Crystal  Space group  Case  Method  Distance between the Ga-O neighbours that the load stretches most (at 0% compressive strain) [Å]  Distance between the Ga-O neighbours that the load stretches most (at 0.8% compressive strain) [Å]  Distance between the Ga-O neighbours that the load stretches most (at 2% compressive strain) [Å]  Distance between the Ga-O neighbours that the load stretches most (at 4% compressive strain) [Å]  Distance between the Ga-O neighbours that the load stretches most (at 6% compressive strain) [Å]  Distance between the Ga-O neighbours that the load stretches most (at 8% compressive strain) [Å]
Ga2O3  C2/m  β-gallia-type structure, axes b < c < a, β = 104°, in compression along [001], other stresses relaxed  DFT-r2SCAN  1.941  1.946  1.953  1.965  1.980  1.997